formula & case & method & defect magnetic moment μ in the q = +3 state [Bohr magnetons] & defect magnetic moment μ in the q = +2 state [Bohr magnetons] & defect magnetic moment μ in the q = +1 state [Bohr magnetons] & defect magnetic moment μ in the q = 0 state [Bohr magnetons] & defect magnetic moment μ in the q = -1 state [Bohr magnetons] & defect magnetic moment μ in the q = -2 state [Bohr magnetons] \\
\hline
monoclinic HfO$_{2}$ & complex formed by a Nb dopant on a Hf site and the O vacancy & DFT-HSE06 & 0 & 1 & 0 & 1 & 2 & 1 \\